1. KInSbH [R3m]: PBEsol formation energy from the elements -0.3 eV per atom
2. Ba4 Na1 O12 Ta3 [Im3̄m]: vdW-DF-C09 (remark: doubtful: it includes the strain energy of another functional's geometry) formation energy from the elements -3.2 eV per atom
3. Al2 Cu1 Ni2 Ti1 [Amm2]: r2SCAN formation energy from the elements -0.4 eV per atom
4. Bi5 S9 Sb1 [Cm]: MACE-MPA-0+D3(BJ) (machine-learned potential) formation energy from the elements -0.5 eV per atom
5. Br2 Cl2 F2 Sn1 Tl2 [C2/m]: rev-vdW-DF2 formation energy from the elements -1.5 eV per atom
6. La3V2N6 [I4/mmm]: HSE06 (remark: doubtful: it includes the strain energy of another functional's geometry) formation energy from the elements -1.4 eV per atom
7. Bi2 Cd1 Mg3 Sb2 Sr2 [Cm]: r2SCAN formation energy from the elements -0.8 eV per atom
8. Y6Ni6Al2Ga [Immm]: BEEF-vdW (remark: doubtful: it includes the strain energy of another functional's geometry) formation energy from the elements -0.6 eV per atom